| crystal | space group | case | method | density of states within about 0.4 eV of the Fermi energy [states/eV per atom] |
|---|---|---|---|---|
| TiZrSiGe | No. 6 | periodic 1/1 multilayer | AM05 | 0.384 |